Computed values

According to DFT (r2SCAN), lutetium carbodiimide (Lu2(CN2)3) in P6/mmm, hexagonal has an E_f of -0.9 eV per atom. According to hybrid DFT (HSE06), alpha-La2O6W has an E_f of -3.1 eV per atom. Experimentally, La2O6W (phase not stated) has a formation enthalpy of -2807 kJ/mol. According to r2SCAN+rVV10, GeLi5S2 in P-3m1, trigonal has an E_f of -1.2 eV per atom. At the DFT (r2SCAN) level, Al2Pt2Si in P-3m1, trigonal shows an E_f of -0.8 eV per atom. At the r2SCAN+rVV10 level, GeSeS in P21/c shows an E_f of -0.3 eV per atom. According to DFT (r2SCAN), La2O7Pd2 in Fd-3m, cubic has an E_f of -2.0 eV per atom. According to DFT (r2SCAN), B2Mo2Sn in I-4m2, tetragonal has an E_f of -0.3 eV per atom. At the r2SCAN+rVV10 level, GeP2N4 in Pna21 shows an E_f of -0.4 eV per atom. According to DFT (r2SCAN), CaLi3LuN4Si in C2/m, monoclinic has an E_f of -1.1 eV per atom. According to DFT (r2SCAN), Zr31SbO64 in I-4m2 has an E_f of -3.6 eV per atom. According to DFT (r2SCAN), CaGaO6SrTa in Pc, monoclinic has an E_f of -3.0 eV per atom. According to DFT (r2SCAN), As4B2Fe9 in I-42m, tetragonal has an E_f of 0.0 eV per atom. According to DFT (r2SCAN), C3Hf2N2TiZr2 in Cm, monoclinic has an E_f of -1.4 eV per atom. At the DFT (r2SCAN) level, HfNi6Zr in P-6m2, hexagonal shows an E_f of -0.5 eV per atom. According to DFT (r2SCAN), Pd9TaTi6 in Pmma, orthorhombic has an E_f of -0.5 eV per atom. At the DFT (r2SCAN) level, Li15Mg3N7 in P3m1 shows an E_f of -0.5 eV per atom. At the DFT (r2SCAN) level, In2N3Nb4 in P-6m2, hexagonal shows an E_f of -0.8 eV per atom. According to r2SCAN+rVV10, As4K5 in C2/m, monoclinic has an E_f of -0.6 eV per atom. Experiment gives it a formation enthalpy of -452.7 kJ/mol, or -0.5213 eV/atom (298 K). At the DFT (r2SCAN) level, YRe4Si2 in P42/mnm (no spin) shows an E_f of -0.5 eV per atom. At the DFT (r2SCAN) level, Cd6InMg11S12Se6 in P1, triclinic shows an E_f of -1.3 eV per atom. At the DFT (r2SCAN) level, MoNbSb in P4/nmm, tetragonal shows an E_f of -0.1 eV per atom. According to r2SCAN+rVV10, Ga2InTe3 in C2/m, monoclinic has an E_f of -0.4 eV per atom. According to DFT (r2SCAN), O9Rh2Te3 in P63/m, hexagonal has an E_f of -1.0 eV per atom. At the DFT (r2SCAN) level, Ba3Bi2Zn2Sc2O5 in I4/mmm shows an E_f of -2.4 eV per atom.